Computed values

TiN (Fm-3m, #225), diffusion of interstitial He, highest saddle point along the three-dimensional migration path, He adjacent to 2 Ti and 2 N
functional: r2SCAN
ħω of He (softer of two modes perpendicular to the path, fixed host): 101 meV
higher He vibrational frequency ħω normal to the jump path in a rigid host lattice: 140 meV